Calculated properties

Hf-Ni-Sn compound Hf4NiSn (P4/mcc) by DFT (PBEsol) → calculated band-gap energy 0.0 eV
La4NiPdN4 (lanthanum nickel palladium nitride) (Cmmm) by rSCAN → density of states within about 0.4 eV of the Fermi energy 0.291 states/eV per atom